{"compound": "gaseous IrO2(OH)", "system": "name: hydroxodioxoiridium", "method": "ωB97M-V//ωB97X-D3(BJ)", "remark": "not checked against measurements; unsure, as CCSD(T) disagrees", "vertical electron affinity EA_v [eV]": 1.96}
{"compound": "Al3/Cu(100)", "system": "most favorable lying-down configuration", "method": "r²SCAN+rVV10", "shortest Al-Al distance in the cluster [Å]": 2.59, "closest contact with a surface Cu atom [Å]": 2.40, "μ_spin(cluster), Hirshfeld [μB]": 0.0, "cluster–substrate binding energy excluding the relaxation of the detached cluster (positive = bound) [eV]": 8.33}
{"compound": "α-Si3N4", "system": "substitutional Fe impurity at the Si site (FeSi), at the 6c position, 4 × N at ⟨d⟩ = 1.74 Å", "method": "r²SCAN", "shortest Fe–N separation, defect charge -2 [Å]": 1.93, "displacement of Fe from the lattice site in charge state -2 [Å]": 0.08}
{"compound": "low-density amorphous InGaZnO4 (4.75 g/cm³)", "system": "In atom (bonded to 5 O; 3.52 Å from the defect) at an O vacancy (charge 0; the missing O was bonded to 2 In and 1 Ga; nearest metals In at 1.5 Å, Ga at 1.9 Å, Zn at 3.0 Å, In at 3.1 Å and Ga at 3.4 Å)", "method": "HSE06 on r²SCAN geometries", "remark": "such values missed their lab check, which had only other elements; a learned potential made the glass; includes a lasting rearrangement of the glass", "QCC C_Q for In-115 [MHz]": -271}